First-principles data

the gas-phase reaction Ni(CO)3(NCMe) → Ni(CO)3 + MeCN, NCMe: acetonitrile by CCSD(T)//PBE0-D3(BJ) -> bond dissociation enthalpy at 298 K 74.6 kJ/mol
the gas-phase reaction CoCl3 → CoCl2 + Cl by ωB97M(2)//PBE0-D3(BJ) -> bond dissociation enthalpy at 298 K 188.1 kJ/mol
the gas-phase reaction TiBr4 → TiBr3 + Br by r2SCAN-D4//PBE0-D3(BJ) -> bond dissociation enthalpy at 298 K 338.3 kJ/mol
gas-phase reaction Ta(OH)3 → Ta(OH)2 + OH by CCSD(T)//PBE0-D3(BJ) (remark: not checked against measurements; a ground state's spin is unsure) -> bond dissociation enthalpy at 298 K 517.5 kJ/mol
gas-phase reaction Ru(dmae)2 → Ru(dmae) + dmae, dmae: 2-dimethylaminoethoxo by ωB97M-V//PBE0-D3(BJ) (remark: not checked against measurements; a ground state's spin is unsure) -> bond dissociation enthalpy at 298 K 500.8 kJ/mol, free energy change ΔG for the reaction at 298 K, 1 bar 434 kJ/mol, free energy change ΔG for the reaction at 500 K, 1 bar 387 kJ/mol, free energy change ΔG for the reaction at 700 K, 1 bar 341 kJ/mol
gas-phase reaction AlMe2(SH) → AlMe2 + SH by ωB97M(2)//PBE0-D3(BJ) (remark: not checked against measurements) -> bond dissociation enthalpy at 298 K 413.9 kJ/mol
gas-phase reaction Pd(PF3)3 → Pd(PF3)2 + PF3 by CCSD(T)//PBE0-D3(BJ) (remark: not checked against measurements) -> bond dissociation enthalpy at 298 K 95.2 kJ/mol
gas-phase reaction IrI → Ir + I by CCSD(T)//PBE0-D3(BJ) (remark: not checked against measurements; spin-orbit coupling is treated only roughly) -> bond dissociation enthalpy at 298 K 236.6 kJ/mol
gas-phase reaction HfF4(PH3) → HfF4 + PH3 by PBE0-D3(BJ) (remark: not checked against measurements) -> bond dissociation enthalpy at 298 K 40.7 kJ/mol, ΔS(298 K, 1 bar) for the reaction 123 J/(mol K)
gas-phase reaction Hf(MeCp)(OMe)3 → Hf(MeCp)(OMe)2 + OMe by PBE0-D3(BJ) (remark: not checked against measurements) -> bond dissociation enthalpy at 298 K 442.5 kJ/mol, ΔS(298 K, 1 bar) for the reaction 181 J/(mol K)
the gas-phase reaction SiCl3(OSiMe3) → SiCl3 + OSiMe3 by PBE0-D3(BJ) (remark: not checked against measurements) -> bond dissociation enthalpy at 298 K 543.9 kJ/mol, ΔS(298 K, 1 bar) for the reaction 185 J/(mol K)
gas-phase reaction Ti(NH2)(OMe)3 → Ti(NH2)(OMe)2 + OMe by PBE0-D3(BJ) (remark: not checked against measurements) -> bond dissociation enthalpy at 298 K 374.0 kJ/mol, ΔS(298 K, 1 bar) for the reaction 167 J/(mol K)
the gas-phase reaction BCl(NH2)2 → B(NH2)2 + Cl by CCSD(T)//PBE0-D3(BJ) (remark: not checked against measurements) -> bond dissociation enthalpy at 298 K 512.4 kJ/mol
gas-phase reaction YPhCl2 → YCl2 + Ph by CCSD(T)//PBE0-D3(BJ) (remark: not checked against measurements) -> bond dissociation enthalpy at 298 K 339.0 kJ/mol
gas-phase reaction NbCl4(OSiMe3) → NbCl4 + OSiMe3 by PBE0-D3(BJ) (remark: not checked against measurements) -> bond dissociation enthalpy at 298 K 382.6 kJ/mol, ΔS(298 K, 1 bar) for the reaction 187 J/(mol K)
gas-phase reaction IrCp(C4H6) → IrCp + butadiene, C4H6: butadiene by PBE0-D3(BJ) (remark: not checked against measurements) -> bond dissociation enthalpy at 298 K 462.7 kJ/mol, ΔS(298 K, 1 bar) for the reaction 211 J/(mol K)
gas-phase reaction CrCp(CO)2(NO) → CrCp(CO)(NO) + CO by CCSD(T)//PBE0-D3(BJ) (remark: a ground state's spin is unsure; a large T1 diagnostic) -> bond dissociation enthalpy at 298 K 171.7 kJ/mol
gas-phase reaction SnMe3(hfac) → SnMe3 + hfac, hfac: hexafluoroacetylacetonato by ωB97M-V//PBE0-D3(BJ) (remark: not checked against measurements) -> bond dissociation enthalpy at 298 K 356.5 kJ/mol, free energy change ΔG for the reaction at 298 K, 1 bar 299 kJ/mol, free energy change ΔG for the reaction at 500 K, 1 bar 257 kJ/mol, free energy change ΔG for the reaction at 700 K, 1 bar 216 kJ/mol
gas-phase reaction BCl2(OH) → BCl2 + OH by ωB97M-V//PBE0-D3(BJ) (remark: not checked against measurements) -> bond dissociation enthalpy at 298 K 621.6 kJ/mol, free energy change ΔG for the reaction at 298 K, 1 bar 574 kJ/mol, free energy change ΔG for the reaction at 500 K, 1 bar 542 kJ/mol, free energy change ΔG for the reaction at 700 K, 1 bar 510 kJ/mol
gas-phase reaction Sr(C5Me5)2 → Sr(C5Me5) + C5Me5 by PBE0-D3(BJ) (remark: not checked against measurements) -> bond dissociation enthalpy at 298 K 312.7 kJ/mol, ΔS(298 K, 1 bar) for the reaction 191 J/(mol K)
gas-phase reaction InH3(PMe3) → InH3 + PMe3 by PBE0-D3(BJ) (remark: this method missed its lab check) -> bond dissociation enthalpy at 298 K 90.9 kJ/mol, ΔS(298 K, 1 bar) for the reaction 131 J/(mol K)
the gas-phase reaction ZnHI → ZnH + I by PBE0-D3(BJ) -> bond dissociation enthalpy at 298 K 328.3 kJ/mol, ΔS(298 K, 1 bar) for the reaction 120 J/(mol K)
the gas-phase reaction TaI5 → TaI4 + I by ωB97M(2)//PBE0-D3(BJ) -> bond dissociation enthalpy at 298 K 187.3 kJ/mol
gas-phase reaction SeHEt → SeH + Et by ωB97M-V//PBE0-D3(BJ) -> bond dissociation enthalpy at 298 K 256.0 kJ/mol, free energy change ΔG for the reaction at 298 K, 1 bar 210 kJ/mol, free energy change ΔG for the reaction at 500 K, 1 bar 178 kJ/mol, free energy change ΔG for the reaction at 700 K, 1 bar 146 kJ/mol